Simulation summary

r2SCAN meta-GGA run on interstitial H at the NiAl(110)/Ru(0001) coincidence interface, interfacial solute density of one atom per 0.93 nm², 8:15 surface cells in coincidence at 30°, ruthenium layer strained by -0.2% and -2.2% (remark: not checked against measurements; an idealized interface, with no sites tried inside the Ru; the conductor would break within itself first) finished: surface segregation energy of an interstitial solute from bulk NiAl onto the NiAl fracture surface (< 0 when bound) = -1.18 eV
HSE06 hybrid DFT run on c-silicon, Ir interstitial (Irᵢ), spin state with total moment 0 μB for defect charge +1 and 1 μB for defect charge 0 (remark: the spin is unsure) finished: (+/0) level relative to the valence band maximum = 0.31 eV, (+/0) level's depth below the conduction band minimum = 0.83 eV; vs lab value: Si (Fd-3m): defect level below the conduction band = 0.16 eV (for Ir, donor, interstitial, tentative assignment)
r2SCAN meta-GGA run on HZO (HfZrO₄) (Cmmm, #65), W incorporated on the Zr sublattice (W_Zr) (remark: this charge state isn't settled) finished: QTAIM charge of the W atom with the defect in the -2 charge state = 1.88 e
transition-state theory on r2SCAN+rVV10 (no better than guessing on published processes) run on clean Cu(111) vs. methylated amorphous SiO₂ as a proxy for SiOCH, with Si-CH₃ and OH densities of 2.8 and 1.4 nm⁻², initial uptake of RuO4 after the inhibitor 1,3-dimethylimidazol-2-ylidene (100 Pa; a layer with a one-molecule gap in each cell wherever it stays), precursor gas at 10 Pa (remark: this method missed its lab check on sticking probabilities; first steps on ideal surfaces, not a film's selectivity; one patch of a glass that a learned potential made; the slab may have a lower form; this approach missed its lab check on selectivity; uptake on Cu(111) may be too high; uptake on SiOCH may be too low) finished: orders of magnitude by which uptake on Cu(111) is faster than on SiOCH at 150 °C = 13.2, orders of magnitude by which uptake on Cu(111) is faster than on SiOCH at 250 °C = 11.5, orders of magnitude by which uptake on Cu(111) is faster than on SiOCH at 350 °C = 10.2
PBEsol + Landauer transport run on Σ99 (771)[1-10] symmetric tilt grain boundary in fcc Ir (remark: the same calculation in r2SCAN missed its lab check) finished: areal resistance = 0.412 fΩ m², ⟨R⟩, average electron reflection probability = 45.4 %, area-normalised Landauer conductance, G/A = 1.104 ×10¹⁵ S/m²
rev-vdW-DF2 run on chd (1,3-cyclohexadiene) adsorbed on Rh(111), 1.57 nm² cell, chd: 1,3-cyclohexadiene finished: work function at an adsorbate density of 0.6 nm⁻² = 4.75 eV, adsorbate Bader charge, averaged over the adlayer, at 0.6 adsorbates/nm² = -0.08 e, work function at an adsorbate density of 1.3 nm⁻² = 4.29 eV, adsorbate Bader charge, averaged over the adlayer, at 1.3 adsorbates/nm² = -0.14 e, work function at an adsorbate density of 1.9 nm⁻² = 3.98 eV, adsorbate Bader charge, averaged over the adlayer, at 1.9 adsorbates/nm² = -0.20 e
r2SCAN+rVV10 run on perovskite SrTiO₃:La,N (1 La_Sr + 1 N_O per 8 f.u.), stress-free P1 structure, lowest-energy arrangement identified (remark: not checked against measurements) finished: average Sr–ligand bond length = 2.732 Å, smallest nearest-neighbor distance around Sr = 2.556 Å, effective coordination number of Sr = 11.2, maximum Sr displacement from the ideal position = 0.06 Å, average La–ligand bond length = 2.682 Å, smallest nearest-neighbor distance around La = 2.553 Å
DFT (PBEsol) run on Pt₂Al₃ (P3̄m1, #164), Pt-Al divacancy (remark: not checked against measurements) finished: pairing energy (isolated defects minus complex) for Al vacancy and Pt vacancy = 0.44 eV
transition-state theory on r2SCAN+rVV10 (no better than guessing on published processes) run on bare Ru(0001) as against amorphous SiO₂ with 4.1 × 10¹⁴ OH/cm², initial uptake of RuO4 after the inhibitor butylphosphonic acid (100 Pa; a full layer wherever it stays), precursor gas at 10 Pa (remark: this method missed its lab check on sticking probabilities; first steps on ideal surfaces, not a film's selectivity; one patch of a glass that a learned potential made; the limits are for a further step that takes 1 s or no time; the slab has a lower form; this approach missed its lab check on selectivity; uptake on Ru(0001) may be too low) finished: lower limit of the common logarithm of the Ru(0001)-to-SiO₂ uptake-rate ratio at 150 °C = 2.7, upper end of the range of log10(rate on Ru(0001) / rate on SiO₂) for uptake at 150 °C = 10.0
r2SCAN+rVV10 run on MoOCl₄ on an otherwise clean Ru(0001) surface, coverage 0.99 per nm², reacted: split into MoOCl (on Ru) and 3 × Cl (on Ru), 3 Mo-Cl bonds opened finished: shortest bond length between an Mo atom of the adsorbate and an Ru atom of the surface = 2.30 Å, shortest bond length between an Cl atom of the adsorbate and an Ru atom of the surface = 2.45 Å, shortest bond length between an O atom of the adsorbate and an Ru atom of the surface = 2.07 Å
r2SCAN on r2SCAN+rVV10 geometries run on dehydrated a-SiO₂ (strained, exposed Si sites, 1.4 free OH nm⁻²), intact adsorbed HfCl4, θ = 0.69 nm⁻² (remark: one small patch, and a learned potential made the glass; the surface is metastable, as it has a lower form; at best metastable, as a reacted form is lower) finished: E_vac(with adsorbate) − E_vac(without adsorbate) = 0.20 eV
r2SCAN meta-GGA run on bixbyite In2O3 (Ia-3), Se on O's site, charge 0 finished: Bader effective charge of an individual O atom at a distance of 4.5 Å from the defect center = -1.28 e